Computed values

KLaS2 (11-20) in R-3m, slab thickness = 6.4 Å by r²SCAN => surface energy 0.8 J/m2
K2CuNbSe4 (010) in Fddd, slab thickness = 13.4 Å by PET-OMAD-S+D3(BJ) (machine-learned potential) => surface energy 0.5 J/m2
La2FeAlO6 (100) in I4/m, slab thickness = 10.8 Å by MACE-MPA-0+D3(BJ) (machine-learned potential) (remark: not the ground state) => surface energy 1.3 J/m2
TiIr2Ga (100) in I4/mmm, slab thickness = 8.1 Å by WC (remark: doubtful: it includes the strain energy of another functional's geometry) => surface energy 2.6 J/m2
LaRhIn2 in Cmcm, (001) surface, 11.9 Å film by HSE06 (remark: doubtful: it includes the strain energy of another functional's geometry) => surface energy 1.2 J/m2
Pd2In (001) in Pnma, slab thickness = 4.1 Å by r²SCAN => surface energy 1.3 J/m2
O′3-type Na3SbCo2O6 (010), slab thickness = 9.1 Å by r²SCAN (remark: doubtful: the reference from which the result counts may be unsound) => surface energy 0.6 J/m2
Cd3STe2 (11-20) in P3m1, slab thickness = 6.6 Å by WC (remark: doubtful: it includes the strain energy of another functional's geometry) => surface energy 0.3 J/m2
Na3BrI2 (110) in I4/mmm, slab thickness = 12.6 Å by r²SCAN => surface energy 0.1 J/m2
HfZr4Zn (110) in P4/mmm, slab thickness = 8.9 Å by MACE-MPA-0 (machine-learned potential) => surface energy 1.5 J/m2
La5Ag4Cu (110) in P4/mmm, slab thickness = 5.2 Å by r²SCAN => surface energy 0.8 J/m2
BaSrCl4 (11-20) in R-3m, slab thickness = 10.0 Å by MACE-MPA-0 (machine-learned potential) => surface energy 0.2 J/m2
ZrTiN (100) in Pmn21, slab thickness = 6.3 Å by r²SCAN => surface energy 2.4 J/m2
ScAgZn2 (110) in F-43m, slab thickness = 4.5 Å by HSE03 (remark: doubtful: it includes the strain energy of another functional's geometry) => surface energy 1.0 J/m2
Zr2ZnC (001) in Cmcm, slab thickness = 4.5 Å by PET-OMAD-S (machine-learned potential) => surface energy 1.7 J/m2
ScNbSi (100) in I4/mmm, slab thickness = 3.8 Å by PBEsol => surface energy 2.1 J/m2
Ca3Mg3In2 (10-10) in P-62m, slab thickness = 6.9 Å by TM (remark: doubtful: it includes the strain energy of another functional's geometry) => surface energy 0.9 J/m2
BaBi2O6 in P-31m, (11-20) surface, 11.2 Å film by MACE-MPA-0 (machine-learned potential) => surface energy 0.7 J/m2
Sc3AgIn2 in P-3m1, (10-10) surface, 8.5 Å film by HSE06 (remark: doubtful: it includes the strain energy of another functional's geometry) => surface energy 1.2 J/m2
PtAg2Cu3 (11-20) in R3m, slab thickness = 6.8 Å by EAM (force field) => surface energy 1.6 J/m2
Ta4CN3 (11-20) in P-6m2, slab thickness = 4.4 Å by r²SCAN+SOC => surface energy 3.3 J/m2
RuCo2Ni in P-6m2, (11-20) surface, 7.7 Å film by r²SCAN => surface energy 2.4 J/m2
Nb3W2Mo in P4mm, (110) surface, 6.8 Å film by PBEsol => surface energy 3.0 J/m2
Mn2ZnC (11-20) in R-3m, slab thickness = 7.0 Å by r²SCAN (remark: doubtful) => surface energy 2.0 J/m2